## SnO2 [P42/nmc], at 2 GPa
MACE-MPA-0+D3(BJ) (machine-learned potential) results
lowest zone-center optical phonon frequency (negative if imaginary): 14.81 cm^-1